Computed values

We ran r2SCAN+rVV10 on the short-circuited W(110)/Pca2_1-HfO₂(001)/W(110) heterostructure (8 cation planes thick, bcc W strained to fit the film, abrupt single-domain model, polarization counted from cubic fluorite, polarized from bottom to top, with one O moved from the film's outermost layer into the electrode at the bottom interface, one per 79 Å², neutral cell) (remark: this method missed its lab check) and found that its energy cost of moving the O atom from the film into the electrode is 3.50 eV.
When a shorted metal-ferroelectric-metal structure of Pca2_1 HfO₂(001) with Ti-terminated TiN(111) as top and bottom electrodes (8 cation planes thick, rock-salt TiN strained to fit the film, abrupt single-domain model, polarization counted from cubic fluorite, polarized from bottom to top, with one O moved from the film's outermost layer into the electrode at the bottom interface, one per 79 Å², neutral cell) is calculated with r2SCAN+rVV10 (remark: this method missed its lab check; an electrode reconstructed; the defect may be spread over several sites; includes a slide or shear of the stack), the energy cost of moving the O atom from the film into the electrode is 0.62 eV.
We ran RPBE on r2SCAN+rVV10 geometries on a shorted metal-ferroelectric-metal structure of Pca2_1 Hf₀.₅Zr₀.₅O₂(001) with Ta-terminated TaC(111) as top and bottom electrodes (8 cation planes thick, ordered alloy, rock-salt TaC strained to fit the film, abrupt single-domain model, polarization counted from cubic fluorite, polarized from bottom to top, with one O moved from the film's outermost layer into the electrode at the top interface, one per 79 Å², neutral cell) (remark: the same calculation in r2SCAN+rVV10 missed its lab check; an electrode reconstructed; the defect may be spread over several sites) and found that its energy cost of moving the O atom from the film into the electrode is 2.62 eV.